[LAK on r2SCAN geometries] amorphous In-Ga-Zn-O (In:Ga:Zn = 1:3:6), O atom (bonded to 1 Ga and 2 Zn at 1.84 to 1.94 Å), sample 7, generated by quenching, no defect introduced (remark: such values missed their lab check; a learned potential made the glass): ¹⁷O quadrupolar coupling constant C_Q = 2.98 MHz
[HSE06 on r2SCAN geometries] amorphous In-Ga-Zn oxide (In:Ga:Zn = 2:3:1), O atom (bonded to 1 In and 2 Ga; to 2 In and 2 Ga without the defect; 2.19 Å from the defect) at an O vacancy holding two H (charge 0; as two H on metals; the missing O was bonded to 2 In and 2 Ga; nearest metals Ga at 2.2 Å, In at 2.3 Å, In at 2.4 Å, Ga at 2.5 Å and In at 3.4 Å) (remark: such values missed their lab check; a learned potential made the glass): ¹⁷O quadrupolar coupling constant C_Q = 5.98 MHz
[LAK on r2SCAN geometries] amorphous In-Ga-Zn-O (In:Ga:Zn = 3:2:1), O atom (bonded to 3 In and 1 Ga at 1.82 to 2.52 Å), sample 4, generated by quenching, no defect introduced (remark: such values missed their lab check; a learned potential made the glass): ¹⁷O quadrupolar coupling constant C_Q = 3.35 MHz
[LAK on r2SCAN geometries] amorphous In-Zn-O with In:Zn = 5:1, O atom (bonded to 2 In and 1 Zn; 2.87 Å from the defect) at interstitial H (charge -1; as H on metal; nearest metals Zn at 1.7 Å, In at 2.0 Å, Zn at 2.5 Å, Zn at 3.2 Å and In at 3.3 Å) (remark: such values missed their lab check; a learned potential made the glass; usually not the lowest form at this charge): ¹⁷O quadrupolar coupling constant C_Q = 3.73 MHz